Calculated properties

With rVV10, we obtain for CrSeBr (Pmmn) (remark: without LO-TO splitting) a highest Γ-point phonon frequency of 279 cm⁻¹.
With DFT (PBEsol), we obtain for Zn5CdS5Se (P2, No. 3) a CBM effective mass of 0.15 m_0.
Calculations on neutral Au(i) in CaNi4Au8 (C2/m, No. 12) (26-atom supercell) with HSE12s (remark: doubtful: a label or description may not fit the structure that was computed) yield an average DOS within approximately ±0.4 eV of the Fermi level of 0.352 states/eV per atom.
With SevenNet-l3i5 (machine-learned potential), we obtain for BaSrCa2Zr2Ti2O12 (R3m) a highest zone-center phonon frequency of the computed cell of 848.4 cm⁻¹.
Calculations on RbPdF6 (R-3m) with DFT (r2SCAN) yield an average DOS within approximately ±0.2 eV of the Fermi level of 1.335 states/eV per atom.
With hybrid DFT (HSE06), we obtain for Cl substituting for Se (next to 6 Pb) in Pb3Sn2Se2Te3 (R3m) (16.7% Cl) a calculated HOMO-LUMO gap of 0.000 eV.
Calculations on the Rb3Mn2Br7 (001) surface (I4/mmm, No. 139) (13.6 Å thick layer) with hybrid DFT (HSE06) (remark: not the ground state) yield a nearest-neighbor distance averaged over all atoms of 2.907 Å, a slab thickness d between the centres of the outermost atoms of 10.75 Å and a min. internuclear distance of 2.610 Å.
With vdW-DF3-opt2, we obtain for neutral H(i) in Ca4ZnSn2 (R-3m, No. 166) (28-atom supercell, elemental reference states) (remark: doubtful: it includes the strain energy of another functional's geometry) a formation energy of 0.27 eV.
With hybrid DFT (HSE06), we obtain for the (11-20) surface of Ge6SiC (R3m) (9.5 Å film) a calculated minimum direct energy gap of 0.456 eV.
Calculations on a (001) slab of Co2Ag2Cu (≈11-Å-thick layer with the outermost Ag substituted by Ni, indices in the ordered crystal's lattice basis) with DFT (r2SCAN) yield a calculated energy band gap of 0.00 eV.
With rVV10, we obtain for a nanosheet of InSb5Te9 (Cm, No. 8) (number of layers: 1) a calculated minimum direct energy gap of 0.686 eV.
Calculations on Te(Se) (site 1 of 3) in a sheet of GaSe (gallium selenide) (on 1 of 18 sublattice sites) with hybrid DFT (HSE06) yield a calculated widest gap in the density of states around EF of 2.672 eV and a calculated HOMO-LUMO gap of 2.672 eV.
Calculations on the Sc5Au4In (101) surface (P4/mmm, No. 123) (13.2 Å thick layer) with DFT (r2SCAN) yield an average DOS within approximately ±0.2 eV of the Fermi level of 0.648 states/eV per atom.
Calculations on Co3AgCu2 (P3m1, No. 156) with hybrid DFT (HSE06) yield a calculated energy band gap of 0.00 eV.
Calculations on the MnFe2Ge (110) surface (Fm-3m, No. 225) (4.0 Å thick layer) with r2SCAN+SOC yield an average DOS within approximately ±0.2 eV of the Fermi level of 0.605 states/eV per atom, a largest atomic spin magnetic moment of 3.981 μB and a maximum absolute site-resolved orbital moment m_orb of 0.046 μB.
With hybrid DFT (HSE06), we obtain for Cu(Zn) (site 2 of 2) in BeHgZn2S4 (R3m, No. 160) (on 1 of 8 sublattice sites) (remark: doubtful: it includes the strain energy of another functional's geometry) a substitution energy of 1.94 eV.
Calculations on the Mn2Pd3 (001) surface (I4/mmm, No. 139) (15.5 Å thick layer) with PBEsol+DMFT (remark: not the ground state) yield a largest long-lived d-shell local moment in the paramagnetic state of 4.040 μB and a largest unscreened (instantaneous) d-shell local moment of 4.117 μB.
Calculations on a neutral Te vacancy (site 1 of 12) in BiInSb6Te12 (P1) (40-atom cell, from the pure elements) with r2SCAN+D4 yield a formation energy of 1.65 eV.
Calculations on a (110) film of BaSr2Zn (about 8 Å thick (on the ordered crystal's own axes), with Ca for the outermost Ba) with DFT (PBEsol) yield a nearest-neighbor distance averaged over all atoms of 3.433 Å, a separation of the outermost nuclei along the surface normal of 5.437 Å and a nearest-neighbor distance between a substituted site and the rest of the film of 3.893 Å.
Calculations on Cu4ZnCoPb2Se8 (Amm2) with DFT (PBEsol) yield a magnetic moment per atom of 0.09 μB/atom.
Calculations on neutral V(F) in NaSnGaF6 (P312, No. 149) (27-atom supercell) with DFT (PBEsol) yield a net spin magnetization integrated over the cell of 1 μB and a largest atomic spin magnetic moment of 0.159 μB.
Calculations on Ag(Ga) in zinc-blende gallium nitride (on 1 of 16 sublattice sites) with hybrid DFT (HSE06) (remark: doubtful: it includes the strain energy of another functional's geometry) yield a substitution energy of 6.69 eV.
With TM, we obtain for Sc3CoAg2 (Cmmm) an average DOS within approximately ±0.4 eV of the Fermi level of 0.774 states/eV per atom.
Calculations on neutral V(Pd) (next to 8 Pd and 4 Sr) in SrTiPd6 (P4/mmm, No. 123) (32-atom supercell, elemental reference states) with TM (remark: doubtful: it includes the strain energy of another functional's geometry) yield a formation energy of 0.70 eV.